At the DFT-r2SCAN level, the Co-Ni-Pt compound Co<sub>2</sub>Ni<sub>7</sub>Pt<sub>2</sub> (C2/m, monoclinic) shows an avg. Bader charge (Co) of 0.17 e, an avg. Bader charge (Ni) of 0.11 e and an avg. Bader charge (Pt) of -0.56 e.

According to DFT-r2SCAN, the cesium rubidium magnesium fluoride CsRb<sub>2</sub>MgF<sub>5</sub> (Immm, orthorhombic) has an avg. Bader charge (Cs) of 0.91 e, an avg. Bader charge (Rb) of 0.89 e, an avg. Bader charge (Mg) of 1.79 e and an avg. Bader charge (F) of -0.89 e.

At the DFT-r2SCAN level, Ho5YN6 (C2/m) shows an avg. Bader charge (Ho) of 1.90 e, an avg. Bader charge (Y) of 1.97 e and an avg. Bader charge (N) of -1.91 e.

According to r²SCAN+rVV10, Sr2Te2S5 (P-1) has an avg. Bader charge (Sr) of 1.57 e, an avg. Bader charge (Te) of 0.75 e and an avg. Bader charge (S) of -0.93 e.

At the r²SCAN+rVV10 level, CuSnOS (P4/nmm) shows an avg. Bader charge (Cu) of 0.69 e, an avg. Bader charge (Sn) of 1.37 e, an avg. Bader charge (O) of -1.34 e and an avg. Bader charge (S) of -0.72 e.

According to DFT-r2SCAN, the sodium actinium palladium oxide NaAcPdO<sub>3</sub> (Immm, orthorhombic) has an avg. Bader charge (Na) of 0.86 e, an avg. Bader charge (Pd) of 0.73 e, an avg. Bader charge (Ac) of 2.24 e and an avg. Bader charge (O) of -1.28 e.

At the DFT-r2SCAN level, the Sc-Au-Zn compound Sc<sub>6</sub>Au<sub>5</sub>Zn (Cmmm, orthorhombic) shows an avg. Bader charge (Sc) of 1.63 e, an avg. Bader charge (Au) of -1.79 e and an avg. Bader charge (Zn) of -0.81 e.

According to r²SCAN+U, the potassium manganese aluminum fluoride KMnAlF<sub>6</sub> (Pnma, orthorhombic) has an avg. Bader charge (K) of 0.92 e, an avg. Bader charge (Mn) of 1.66 e, an avg. Bader charge (Al) of 2.64 e and an avg. Bader charge (F) of -0.87 e.